First-principles data

Crystal  Case  Theory  Remark  Result
a free-standing (-101) film of 8 cation layers cut from monoclinic (P21/c) Hf0.5Zr0.5O2  Hf and Zr in alternate planes, in-plane lattice relaxed, with areas as cut, bare  one-shot HSE06 on r²SCAN+rVV10 orbitals and geometries  this method missed its lab check; the k-mesh can miss a band edge  ionization energy from the bulk VBM averaged over both surfaces 7.58 eV
a free-standing (011) film of 8 cation layers cut from monoclinic (P21/c) HfO2  at -3% biaxial strain, bare  HSE06 on r²SCAN+rVV10 geometries  not checked against measurements; the k-mesh can miss a band edge  ionisation potential averaged over the two faces 8.07 eV; electron affinity E_vac − EC (avg. of both sides) 2.30 eV; calculated band gap Eg (counting any surface states) 5.77 eV